Computed values

We ran r²SCAN+rVV10 on CsKZn2Cl6 (C2/c) and found that its electron mass (at 7° from c) is 0.41 m_e, its electron mass (at 7° from the normal to the bc plane) is 0.53 m_e and its electron mass (along b) is 0.60 m_e.
When O8 Sn3 Zn2 (C2/m, No. 12) is calculated with DFT (r2SCAN), the mean Bader basin volume (Zn) is 10.5 Å³, the mean Bader basin volume (Sn) is 10.0 Å³ and the mean Bader basin volume (O) is 13.7 Å³.
We ran r²SCAN+U on CaTiF5 (P21/c) and found that its other spins edge below the valence band top is 4.36 eV and its other spins edge above the conduction band bottom is 0.67 eV.
When C7H2BrF4NO (P-1, No. 2) is calculated with r²SCAN+rVV10, the calculated least direct gap is 3.02 eV.
When O6 Os1 Rb1 Ru1 (Imma, No. 74) is calculated with DFT (r2SCAN), the volume is 14.3 Å³ per atom.
We ran DFT (r2SCAN) on MgSc4S5 (I4/m) and found that its resistivity times mean free path along worst axis is 17.9 ×10⁻¹⁶ Ω m².
We ran DFT (r2SCAN) on Ag1 Cu3 O12 V4 (Im-3, No. 204) and found that its bulk over shear modulus is 2.11, its longitudinal sound speed is 8.08 km/s, its transverse sound speed is 4.36 km/s, its mean sound speed is 4.86 km/s, its Debye temperature is 683 K and its minimum lattice thermal conductivity is 2.1 W/(m K).
We ran r²SCAN+rVV10 shifted to the HSE06 gap on C5H10N10O2 (P-1, No. 2) and found that its onset of direct absorption at 1 per μm is 4.66 eV, its calculated onset above band gap is 0.08 eV, its onset of direct absorption at 10 per μm is 4.85 eV, its direct absorption at 589 nm is 0.00 per μm and its efficiency of an ideal solar cell 0.5 μm thick by direct absorption is 0.0 %.
When V1 W2 (I4/mmm, No. 139) is calculated with DFT (r2SCAN), the plasma frequency is 6.72 eV, the rms Fermi velocity is 7.59 ×10⁵ m/s, the resistivity times mean free path is 9.04 ×10⁻¹⁶ Ω m², the lowest plasma frequency is 6.52 eV, the highest plasma frequency is 6.82 eV and the resistivity times mean free path along best axis is 8.69 ×10⁻¹⁶ Ω m².
We ran DFT (r2SCAN) on N2 Ti1 Zr1 (R-3m, No. 166) (remark: metallic, and in good metals electrons carry most of the heat) and found that its electronic thermal conductivity by Wiedemann Franz at 300 K is 37 W/(m K), its bulk over shear modulus is 1.62, its longitudinal sound speed is 8.75 km/s, its transverse sound speed is 5.09 km/s, its mean sound speed is 5.65 km/s, its Debye temperature is 761 K and its minimum lattice thermal conductivity is 2.2 W/(m K).
When Cl5 Na2 Sc1 (Cmcm, No. 63) is calculated with r²SCAN+rVV10, the energy above hull is 59 meV/atom, the cohesive energy is 3.90 eV/atom and the density is 2.04 g/cm³.
When Ca2 Ni2 Si1 (C2/c, No. 15) is calculated with DFT (r2SCAN), the nearest neighbours (Ni–Si) is 2.31 Å and the nearest neighbours (Ca–Ni) is 2.91 Å.